DFT (PBEsol) gives orthorhombic TiHf2Ge6 in C222, orthorhombic a V/N of 16.7 Å³ per atom. DFT (PBEsol) gives CsAlS2 in C2/c (remark: doubtful: two programs disagree under PBEsol) a V/N of 30.0 Å³ per atom. r2SCAN+rVV10 gives orthorhombic Na2PdS2 in Cmc21, orthorhombic a V/N of 19.6 Å³ per atom. DFT (PBEsol) gives cubic HfPdAgAl in F-43m, cubic a V/N of 16.6 Å³ per atom.